DFT results

Task: estimate the r²SCAN result for Rh in bcc Mo at the Σ = 3 symmetric tilt boundary, GB plane (111), rotation axis [1-10] (substituting on the most compressed Mo site, one solute atom per 0.69 nm²) (remark: this method missed its lab check).
Answer: energy change on moving the solute from a substitutional site in bulk Mo to the segregation site -1.39 eV